[r2SCAN+rVV10] orthorhombic VWSi4 in Cmmm: DOS within ~0.2 eV of E_F = 0.302 states/eV per atom
[r2SCAN+rVV10] rhombohedral PtBiSb in R3, Bi-site In (site 1 of 2), with 25% indium: DOS within ~0.4 eV of E_F = 0.416 states/eV per atom
[DFT-r2SCAN] orthorhombic Hf3Nb5N8 in Pmm2, neutral vacant N site (site 3 of 4), 32-atom host supercell, chemical potentials taken from the elemental phases (remark: doubtful: it includes the strain energy of another functional's geometry): defect formation energy = 3.2 eV
[DFT-PBE] Sb2SeTe2, freestanding sheet (remark: doubtful): E_vac − E_VBM = 5.0 eV
[PBE+D3(BJ)] monoclinic ordered Zr0.5Ti0.5Se2 in P2/m, neutral vacant Se site (next to 2 Ti and 1 Zr), +2.4% biaxial strain in the (100) plane, 24-atom supercell: DOS within ~0.4 eV of E_F = 0.374 states/eV per atom
[PW91] half-Heusler HfNiSi: calculated lowest direct bandgap = 1.158 eV
[DFT-PBEsol] monoclinic Cu3In2AlO6 in C2/m: shortest interatomic distance d_min = 1.805 Å
[MACE-MPA-0 (machine-learned potential)] Pd2Au in Cmcm: mean atomic volume = 16 Å³ per atom
[DFT-PBE] wurtzite CuCl (10-10), 6.6 Å thick: calculated electronic band gap = 1.2 eV; vs expt.: bulk CuCl (F-43m): band gap = 3.35 eV (298 K, direct)
[r2SCAN+SOC] rhombohedral HfZrCO in R3m, neutral Zr on the Hf site, 28-atom host supercell, chemical potentials taken from the elemental phases (remark: doubtful: it includes the strain energy of another functional's geometry): defect formation energy = -0.1 eV
[DFT-PBE] zeta-Fe2N-type W2C: DOS within ~0.4 eV of E_F = 0.476 states/eV per atom
[DFT-PBEsol] tetragonal RbMnSb (100) in P4/nmm, 4.6 Å thick (remark: not the ground state): WF = 2.1 eV
[DFT-PBE] sinoite (Si2N2O), O-site F, 1/6 substitution: substitutional energy = 3.7 eV
[DFT-PBEsol] orthorhombic Ti2WGe6 (001) in C222, 20.1 Å thick: DOS within ~0.2 eV of E_F = 0.519 states/eV per atom
[DFT-PBEsol] L12 Fe3Ni (111) in Pm-3m, 10.0 Å thick: average nearest-neighbor distance = 2.456 Å, separation of the film's two opposite outermost atomic planes = 8.169 Å, shortest interatomic distance d_min = 2.454 Å
[DFT-PBE] trigonal ordered Mg0.5Zn0.5O (11-20) in P3m1, 9.8 Å thick (remark: doubtful: it includes the strain energy of another functional's geometry): surface formation energy = 1.1 J/m^2